Q: What does SevenNet-l3i5 (machine-learned potential) give for GeSiO2S2 in C2 (+2.25% shear strain between [010] and [100])?
A: The energy relative to the unstrained cell is 1.084 meV/atom and the shear stress is 0.785 GPa.

Q: What does PBE+D3(BJ) give for trigonal TiSn2S4Se2 in P-3m1, no. 164 (biaxial ε∥ = +1.6%, (0001) plane)?
A: The energy relative to the unstrained cell is 4.761 meV/atom and the mean in-plane stress, positive in tension is 2.171 GPa.

Task: estimate the PBEsol result for Cd2Zn2S3Se in P3m1 (+3% biaxial strain in the (0001) plane, other dimensions held) (remark: doubtful).
Answer: energy relative to the unstrained cell 16.28 meV/atom

Q: What does MACE-MPA-0 (machine-learned potential) give for CoNi2Si6 in Immm (-1.5% biaxial strain in the (001) plane, other dimensions held)?
A: The energy relative to the unstrained cell is 8.400 meV/atom and the mean in-plane stress, positive in tension is -7.152 GPa.

Task: estimate the PET-OMat-S (machine-learned potential) result for Li12Mn4SO11 in Amm2 (+3% biaxial strain in the (010) plane, other dimensions held) (remark: not the ground state).
Answer: energy relative to the unstrained cell 10.21 meV/atom and mean in-plane stress, positive in tension 4.592 GPa

Q: What does LDA give for trigonal MgZn2S3 in P3m1, no. 156 (biaxial ε∥ = +3%, (0001) plane)?
A: The energy relative to the unstrained cell is 14.80 meV/atom and the mean in-plane stress, positive in tension is 4.053 GPa.

Task: estimate the PET-OMat-S (machine-learned potential) result for hexagonal Ru3Co in P-6m2, no. 187 (biaxial ε∥ = -2%, (0001) plane).
Answer: energy relative to the unstrained cell 19.64 meV/atom and mean in-plane stress, positive in tension -12.59 GPa

Q: What does CHGNet 0.3.0 (machine-learned potential) give for monoclinic SiCO4 in P2, no. 3 (biaxial ε∥ = -3.6%, (010) plane)?
A: The energy relative to the unstrained cell is 16.82 meV/atom and the mean in-plane stress, positive in tension is -7.718 GPa.